Within HSE12, the (11-20) facet of RuRh2Pd (R-3m, #166) (8.0 Å film) is found to have a theoretical bandgap energy of 0.00 eV.
A neutral Sn vacancy in MgAgSn (I4/mmm, #139) (30-atom cell, from the pure elements) was studied in r²SCAN, where its E_form equals 0.55 eV.
A Zn-on-Pt substitution in L12-ordered Fe3Pt (1 in 8) was studied in r²SCAN, where its electronic density of states near the Fermi level (within about 0.4 eV) equals 0.835 states/eV per atom, its spin polarization around the Fermi energy equals -72.92 %, its cell spin magnetic moment equals 73.07 μB and its largest local magnetic moment (spin contribution) equals 3.079 μB.
Within GGA-PBEsol, a neutral As-on-Al antisite (site 1 of 3) in GaAl5As6 (P-4m2) (48-atom cell) is found to have an optical reflectivity at a wavelength of 589 nm of 34.68 %, a refractive index at 589 nm of 3.821, an optical extinction coefficient at a wavelength of 589 nm of 0.396, a refractive index at 193 nm of 1.127 and an optical extinction coefficient at a wavelength of 193 nm of 2.440.
Within GGA-PBEsol, Rh substituting for Cu in delafossite LaCuO2 (R-3m) (1 in 8) is found to have a ΔE_sub of 2.07 eV.
The (010) facet of SnSi8C (Cm, #8) (3.7 Å film) was studied in r²SCAN, where its average distance from each atom to its closest neighbor equals 2.114 angstrom, its slab thickness between the outermost nuclei equals 2.815 angstrom and its min. internuclear distance equals 1.767 angstrom.
η-carbide-type Ti4Cu2O was studied in PBEsol+DMFT, where its largest persistent d-electron local moment in the paramagnet equals 0.423 μB and its maximum equal-time d-shell moment equals 1.688 μB.
Within GGA-PBEsol, a neutral Te vacancy in In2STe2 (Fdd2, #43) (30-atom cell, from the pure elements) is found to have an E_form of 1.04 eV.